Calculated properties

| Crystal | Space group | System | Method | Largest lasting moment of a d shell in the paramagnet [μB] | Largest instantaneous moment of a d shell [μB] |
|---|---|---|---|---|---|
| Ni2SiO4 | Fd-3m | Mn substituting for Ni, 1 in 8 | PBEsol+DMFT | 4.802 | 4.821 |